First-principles data

Q: What does CCSD(T)//ωB97X-D3(BJ) give for the gas-phase ion-pair formation e⁻ + ReOF3 → ReOF2⁺ + F⁻ + e⁻ (remark: not checked against measurements; a ground state's spin is unsure)?
A: The thermochemical threshold energy at 0 K is 10.28 eV.

Task: estimate the r2SCAN-D4//ωB97X-D3(BJ) result for electron attachment to an isolated RhH(OAc)2 molecule with dissociation into neutral RhH(OAc) and the OAc⁻ anion (remark: not checked against measurements).
Answer: thermochemical threshold energy at 0 K 1.21 eV

Q: What does ωB97M-V//ωB97X-D3(BJ) give for the gas-phase dissociative electron attachment e⁻ + AlH3(AsH3) → AlH2(AsH3)⁻ + H (remark: not checked against measurements)?
A: The thermochemical threshold energy at 0 K is 2.67 eV.

Q: What does B2GP-PLYP-D3(BJ)//ωB97X-D3(BJ) give for the gas-phase dissociative ionization e⁻ + SeCl(SH) → SeCl + SH⁺ + 2 e⁻ (remark: not checked against measurements)?
A: The thermochemical threshold energy at 0 K is 12.62 eV.

Q: What does CCSD(T)//ωB97X-D3(BJ) give for the gas-phase dissociative electron attachment e⁻ + GeHMe2Cl → GeHMe2 + Cl⁻ (remark: not checked against measurements)?
A: The thermochemical threshold energy at 0 K is 0.86 eV.

Q: What does PBE0-D3(BJ)//ωB97X-D3(BJ) give for F⁻ formation from gaseous GeFBr3 by electron-induced ion-pair dissociation, leaving GeBr3⁺ (remark: not checked against measurements)?
A: The thermochemical threshold energy at 0 K is 9.67 eV.

Q: What does r2SCAN-D4//ωB97X-D3(BJ) give for the gas-phase dissociative ionization e⁻ + MoCl5(NHMe2) → MoCl4(NHMe2)⁺ + Cl + 2 e⁻ (remark: not checked against measurements)?
A: The thermochemical threshold energy at 0 K is 9.97 eV.

Task: estimate the PBE0-D3(BJ)//ωB97X-D3(BJ) result for the EI fragmentation CuCl(OH) + e⁻ → [OH]⁺ + CuCl + 2e⁻ (gas phase) (remark: not checked against measurements; the double hybrid and the other functionals disagree).
Answer: thermochemical threshold energy at 0 K 15.55 eV